Compound  Symmetry  Case  Method  Work function [eV]
Zr2PSe2  R-3m  (0001) surface, ending in Se over Zr  r2SCAN+rVV10  5.5
gamma-MoNi₃(001) surface  -  2 Ni termination above MoNi  r2SCAN meta-GGA  4.9
Bi₂NiO₆(110) surface  P4₂/mnm, #136  O termination above 2 O  r2SCAN meta-GGA  6.5
MgNdPt(112̄0) surface  P6̄2m, #189  2 Mg termination above 3 Pt  r2SCAN meta-GGA  3.4
Ca₂FO₆Ta₂(111) surface  Fd3̄m, #227  3 O termination above F  r2SCAN meta-GGA  3.4
Ni3C  R-3c  (01-12) surface, ending in Ni over C  r2SCAN meta-GGA  4.8
G-phase Al₁₆Ni₇Ti₆(110) surface  -  Ti₂Al₂ termination above 2 Al  r2SCAN meta-GGA  4.2
Ti6Pb2O  P-3m1  (10-11) surface, ending in half a plane of Pb over 2 Ti  r2SCAN meta-GGA  4.1
C₂WY(100) surface  Pnma, #62  C termination above C and YW  r2SCAN meta-GGA  4.1
MgNi2Sn  Fm-3m  (100) surface, ending in MgSn over 2 Ni  r2SCAN meta-GGA  3.8
SrPdIn4  Cmcm  (100) surface, ending in SrPdIn4 over SrPdIn4  r2SCAN meta-GGA  3.9
HfMn2  P63/mmc  (10-11) surface, ending in half a plane of Hf over HfMn  r2SCAN meta-GGA  3.9
MnCuSb  F-43m  (110) surface, ending in MnCuSb over MnCuSb  r2SCAN meta-GGA  4.3
In₂OY₆(111) surface  Fm3̄m, #225  Y₃In termination above Y₃In  r2SCAN meta-GGA  3.4
Rh₂Yb(100) surface  Fd3̄m, #227  half a layer of Rh termination above Yb  r2SCAN meta-GGA  3.8
AgCr₂S₄(100) surface  Fd3̄m, #227  half a layer of Ag termination above 2 S  r2SCAN meta-GGA  5.6
Al₂₀PrTi₂(111) surface  Fd3̄m, #227  Pr termination above 3 Al  r2SCAN meta-GGA  3.8
monoclinic Co₂NiSe₄(201̄) surface  -  Se termination above Co  r2SCAN meta-GGA  5.2
BiPbPd₂(001) surface  Cm, #8  Bi termination above Pd  r2SCAN meta-GGA  4.2
TaMnRuRh  F-43m  (111) surface, ending in half a plane of Rh over Ta  r2SCAN meta-GGA  4.0
C₂V₃(101̄0) surface  R3̄c, #167  half a layer of C2V3 termination above C2V3  r2SCAN meta-GGA  3.7
C₂MgZr₃(0001) surface  P6₃/mmc, #194  Mg termination above Zr  r2SCAN meta-GGA  4.0
LaNiBi  F-43m  (111) surface, ending in La over Ni  r2SCAN meta-GGA  2.4
CoDyIn₅(100) surface  P4/mmm, #123  3 In termination above DyCoIn₂  r2SCAN meta-GGA  4.4
SnZr₈(101) surface  I4/mmm, #139  half a layer of Zr termination above Zr₂Sn  r2SCAN meta-GGA  3.6
Bi₅La₆Te(010) surface  C2/m, #12  La₂Bi₂ termination above La₂Bi₂  r2SCAN+rVV10  3.4
cubic antiperovskite Ba₃OSn(110) surface  -  half a layer of Ba termination above BaSnO  r2SCAN+rVV10  1.7
BRh₆Ti₂(110) surface  Fm3̄m, #225  2 Rh termination above Ti₂Rh₂B  r2SCAN meta-GGA  4.3
AgMo₆Te₆(001) surface  C2/m, #12  half a layer of Ag termination above Te  r2SCAN+rVV10  4.5
Ta4Rh5Sb5  I-4  (312) surface, ending in Sb (out of RhSb) over Ta2Rh3Sb (out of Ta4Rh4Sb4) and RhSb  r2SCAN meta-GGA  4.3
AuF₄Pd(111̄) surface  C2/c, #15  F termination above Au  r2SCAN meta-GGA  7.3
FeSc₆Te₂(101̄0) surface  P6̄2m, #189  Sc termination above Te  r2SCAN meta-GGA  3.2